PET-MAD-S 1.6 (machine-learned potential) gives Ge substituting for P (site 2 of 4) in In2GaP2As (space group Cm) (1 in 12) an energy of substitution of 1.52 eV.

DFT (PBEsol) predicts that a substitutional Al impurity at the Cd site in orthorhombic Cd1 O2 Zn1 (space group Cmmm) (1 in 8) has an energy of substitution of -4.32 eV.

r2SCAN+rVV10 predicts that Pt substituting for Cu (9-fold site) in Sc3Cu4Sn2 (space group P31m) (1 in 12) has an energy of substitution of -1.46 eV.

r2SCAN meta-GGA gives a substitutional Ta impurity at the Zr site in tetragonal Ca1 Mn4 Si4 Zr1 (space group P4/mmm) (1 in 4) an energy of substitution of 1.75 eV.

PET-OMat-S (machine-learned potential) gives a substitutional Sb impurity at the Sn site in triclinic Si1 Sn1 Te3 (space group P-1) (1 in 6) an energy of substitution of 0.33 eV.

r2SCAN meta-GGA predicts that As substituting for Se in MgCdSe2 (space group P-4m2) (1 in 16) has an energy of substitution of 2.68 eV.

r2SCAN meta-GGA gives Sn substituting for Ge (9-fold site) in ScNi6Ge4 (space group P-6m2) (1 in 12) an energy of substitution of 1.15 eV.

HSE06 hybrid DFT predicts that a substitutional Ni impurity at the Rh site in C15 LuRh2 (1 in 16) (remark: doubtful: it includes the strain energy of another functional's geometry) has an energy of substitution of 0.61 eV.

SevenNet-l3i5+D3(BJ) (machine-learned potential) gives N substituting for O (3-fold site) in La2PbSnO6 (space group R3) (1 in 24) an energy of substitution of 4.07 eV.

HSE06 hybrid DFT gives a substitutional Se impurity at the P site in cubic Al1 Cr6 P1 (space group Pm-3) (1 in 4) an energy of substitution of 2.18 eV.

DFT (PBEsol) predicts that a substitutional Bi impurity at the Sn site (next to 3 Ge and 1 Sn) in triclinic Ge6 Si1 Sn5 (space group P1) (1 in 10) has an energy of substitution of 0.66 eV.

HSE06 hybrid DFT predicts that a substitutional Cd impurity at the Au site in hexagonal Au1 Ba1 Cu1 (space group P-6m2) (1 in 8) (remark: doubtful) has an energy of substitution of 0.93 eV.